compound  case  method  remark  result
clean a-HfO2 surface  reaction Ru(dmbd)(CO)3 → Ru(dmbd)(CO)2* + CO (Ru(dmbd)(CO)3 = tricarbonyl(2,3-dimethylbutadiene)ruthenium), 1.19 nm² cell  HSE06-D3(BJ)//r2SCAN+rVV10  not checked against measurements; one patch of a glass that a learned potential made  reaction energy (from the separated reactants to the adsorbed products) -0.36 eV; reaction energy (from the separated reactants to the separated products) -0.36 eV; desorption energy of the gaseous product 0.00 eV
SiOCH-like methylated a-SiO2 (2.8 Si-CH3/nm², 1.4 OH/nm²) after WCl5 has reacted with surface O-H to give surface O-WCl4 and release HCl  H2 adsorbed, 1.45 nm² cell  r2SCAN+rVV10  one patch of a glass that a learned potential made; the reference surface relaxed to a lower form; the slab may have a lower form  shortest distance from the molecule's H to the surface's Cl 3.27 Å; net Bader charge of the adsorbed molecule 0.00 e
clean W(110)  reaction TaCl5 → TaCl4* + Cl* at a full inhibitor layer of aniline (bound by aniline → C6H6N* + ½ H2; 2.7 per nm²), less one molecule per cell,, 1.48 nm² cell, gas at 10 Pa  transition-state theory on optB88-vdW//r2SCAN+rVV10  not checked against measurements; the product can fall back, so it assumes a further step that takes 1 s; with estimated vibrations  log10 of the net rate per site in s⁻¹, ignoring competing reactions (250 °C) -6.0; log10 of the net rate per site in s⁻¹, ignoring competing reactions (400 °C) -4.7; log10 of the net rate per site in s⁻¹, ignoring competing reactions (550 °C) -3.8
clean Ru(0001)  reaction Mn(EtCp)2 → Mn(EtCp)* + EtCp* (Mn(EtCp)2 = bis(ethylcyclopentadienyl)manganese), 1.01 nm² cell  RPBE//r2SCAN+rVV10  r2SCAN+rVV10 missed its lab check on barriers; crowded by its periodic images; from a constrained structure, not a true saddle; the adsorbed molecule has a nearly broken bond  activation barrier (from the adsorbed state) 0.79 eV
bare TiN(100)  reaction MoCl5 → MoCl4* + Cl* at a full inhibitor layer of benzenethiol (bound by PhSH → C6H5S* + ½ H2; 2.8 per nm²), 1.78 nm² cell  r2SCAN+rVV10  the inhibitors move aside, over an unknown barrier  reacting Mo-Cl distance at the transition state 3.88 Å; reacting Cl-Ti distance at the transition state 2.39 Å
amorphous Al2O3 film surface with an areal OH density of 7.2/nm²  reaction O-H* + MoCl5 → O-MoCl4* + HCl at a full inhibitor layer of benzoic acid (bound by PhCOOH + OH* → C7H5O2* + H2O; 4.5 per nm²), less one molecule per cell,, 1.11 nm² cell, gas at 10 Pa  transition-state theory on rev-vdW-DF2//r2SCAN+rVV10  not checked against measurements; an unconfirmed saddle; one patch of a glass that a learned potential made; other bonds change too; the slab has a lower form; with estimated vibrations  Arrhenius activation energy of the reaction from the adsorbed state (400 °C) 0.69 eV; log10 of the rate constant of the reaction from the adsorbed state in s⁻¹ (400 °C) 6.2; log10 of the reverse rate constant in s⁻¹ (400 °C) 7.6; log10 of the reaction probability per collision (400 °C) -6.3
clean Cu(111)  reaction [C4H9S]* + HfCp2Me2 → Me* + [C4H9S]Hf(C5H5)2Me (HfCp2Me2 = bis(cyclopentadienyl)dimethylhafnium) at a full inhibitor layer of butanethiol (bound by BuSH → C4H9S* + ½ H2; 6.1 per nm²), less one molecule per cell,, 1.48 nm² cell, gas at 10 Pa  transition-state theory on optB88-vdW//r2SCAN+rVV10  not checked against measurements; a structure isn't fully relaxed; from a constrained structure, not a true saddle; with estimated vibrations  Arrhenius activation energy of the reaction from the adsorbed state (250 °C) 3.93 eV; log10 of the rate constant of the reaction from the adsorbed state in s⁻¹ (250 °C) -25.9; log10 of the reaction probability per collision (250 °C) -37.0
clean Mo(110)  reaction MoO2Cl2 → MoOCl2* + O* at a full inhibitor layer of hexanethiol (bound by HexSH → C6H13S* + ½ H2; 5.9 per nm²), less one molecule per cell,, 1.54 nm² cell, gas at 10 Pa  transition-state theory on optB88-vdW//r2SCAN+rVV10  not checked against measurements; from a constrained structure, not a true saddle; the adsorbed precursor is ionized, so this holds only at about one per cell; the inhibitors move aside, over an unknown barrier; the reference layer relaxed to a lower form; the top may be a constrained point on the way into the layer; with estimated vibrations  log10 of the net rate per site in s⁻¹, ignoring competing reactions (250 °C) 1.7; log10 of the net rate per site in s⁻¹, ignoring competing reactions (400 °C) 1.2; log10 of the net rate per site in s⁻¹, ignoring competing reactions (550 °C) 0.9
bare NiSi(010) slab cut from the Pnma cell with b as its shortest edge  reaction C5H14NSi* → CH2* + C4H12NSi* at a full inhibitor layer of (dimethylamino)trimethylsilane (bound by SiMe3(NMe2) → SiC5H14N* + ½ H2; 0.9 per nm²), 1.13 nm² cell  transition-state theory on rev-vdW-DF2//r2SCAN+rVV10  r2SCAN+rVV10 missed its lab check on layers' densities and losses; the slab has a lower form; with estimated vibrations  Arrhenius activation energy of the forward reaction (250 °C) 1.83 eV; log10 of the rate constant of the forward reaction in s⁻¹ (250 °C) -4.3; log10 of the forward rate per site in s⁻¹, ignoring the reverse reaction (250 °C) -4.3